r²SCAN-D4/SMD//B3LYP-D4 gives the aqueous oxidation of the Ge-H bond of GeH(GeH3)2-H (a cluster model of germanium) by H2O2 (6 further explicit waters, etchant at 1 mol/L, one-step oxidation) (remark: this method missed its lab check; the change with temperature is unreliable; B3LYP-D4 and ωB97M-V disagree, so the saddle may be misplaced; ωB97M-V's barriers for Ge and SiGe are far above those from measured etch rates) a common logarithm of the transition-state theory (TST) rate per bond per second in 1 molar etchant at 80 °C of -1.6. r²SCAN-D4/SMD//B3LYP-D4 predicts that the Si-Ge bond-breaking step in wet etching of SiGe (modeled by the SiH(SiH3)2-GeH3 cluster) by liquid water (in neat water with 3 additional explicit waters, direct route without adduct formation) (remark: this method missed its lab check; the change with temperature is unreliable; ωB97M-V's barriers for Ge and SiGe are far above those from measured etch rates) has a log10 k (Eyring, per bond, k in s⁻¹, 80 °C, pure water) of -7.7 and a log10 k (Eyring, per bond, k in s⁻¹, 160 °C, pure water) of -5.3. LC-ωPBE-D3(BJ)/SMD//B3LYP-D4 gives the Sn–O bond-breaking reaction of the SnO2 model cluster Sn(OH)3-OSn(OH)3 with HO2⁻ (O–O bond retained) in water (3 extra explicit H2O, [etchant] = 1 M, incoming ligand coordinates to the metal first) (remark: this method missed its lab check; the change with temperature is unreliable; the metal has fewer neighbors than in many solids, so may react far more easily than its film; the metal may hold too few waters; ωB97M-V's barriers on metals are below measured ones; forms with a further bridge, which can be much lower, were left out) a common logarithm of the transition-state theory (TST) rate per bond per second in 1 molar etchant at 80 °C of 7.4. r²SCAN-D4/SMD//B3LYP-D4 gives Ga–As bond cleavage in GaCl2(H2O)-AsH2 (a cluster model of GaAs) by HBr in aqueous solution (route starting with metal binding of the new group, in 1 M pre-associated etchant with 3 extra explicit solvent waters) (remark: this method missed its lab check; the change with temperature is unreliable; the metal has fewer neighbors than in many solids, so may react far more easily than its film; the metal may hold too few waters; ωB97M-V's barriers on metals are below measured ones) a log10(k_Eyring/s⁻¹) per bond at 80 °C with 1 mol/L pre-associated etchant of 6.3. PBE0-D3(BJ)/SMD//B3LYP-D4 gives Si–H bond cleavage by water, assisted by aqueous NH3, in Si(SiH3)3-H (a cluster model of Si) (explicit solvation by 3 further H2O, 1 mol dm⁻³ etchant, by an associative mechanism) (remark: this method missed its lab check; the change with temperature is unreliable) a common logarithm of the transition-state theory (TST) rate per bond per second in 1 molar etchant at 80 °C of -2.9. PBE0-D3(BJ)/SMD//B3LYP-D4 gives the aqueous cleavage of the Sn-O bond of Sn(OH)3-OZn(OH)(H2O)2 (a cluster model of an oxide of In, Ga, Zn or Sn, such as IGZO or ITO) by acid hydrolysis with H3O⁺ (hydrolytic pathway, 1 M etchant, 3 added explicit waters) (remark: this method missed its lab check; the change with temperature is unreliable; the metal has fewer neighbors than in many solids, so may react far more easily than its film; the metal may hold too few waters; ωB97M-V's barriers on metals are below measured ones; forms with a further bridge, which can be much lower, were left out) a common logarithm of the transition-state theory (TST) rate per bond per second in 1 molar etchant at 80 °C of 3.0 and a common logarithm of the transition-state theory (TST) rate per bond per second in 1 molar etchant at 160 °C of 4.8. ωB97M-V/C-PCM//B3LYP-D4 gives Si–O bond scission via acidic hydrolysis with H3O⁺(aq) in the SiF3–OB(OH)2 cluster model of borosilicate glass (explicit solvation by 3 further H2O, 1 mol dm⁻³ etchant, by an associative mechanism) (remark: this method missed its lab check; the change with temperature is unreliable; a lower path may exist; probably too high, as the hydronium must stay beside the bond) a common logarithm of the transition-state theory (TST) rate per bond per second in 1 molar etchant at 80 °C of -0.6 and a common logarithm of the transition-state theory (TST) rate per bond per second in 1 molar etchant at 160 °C of 0.0. LC-ωPBE-D3(BJ)/SMD//B3LYP-D4 predicts that the reaction of the HF2⁻ ion with Ge(GeH3)2(SiH3)-H (a cluster model of SiGe) in water that breaks the Ge-H bond (explicit solvation by 3 extra waters, 1 molar etchant, direct channel, not via an adduct) (remark: this method missed its lab check; the change with temperature is unreliable; ωB97M-V's barriers for Ge and SiGe are far above those from measured etch rates) has a common logarithm of the transition-state theory (TST) rate per bond per second in 1 molar etchant at 80 °C of -9.7.